Crystal, Theory, ΔE_v (film relative to the substrate) [eV], ΔE_c (film relative to the substrate) [eV]
magnesium bromide (0001) deposited on copper gallium diselenide (101), r2SCAN+rVV10 with HSE06 band edges, -2.42, 1.68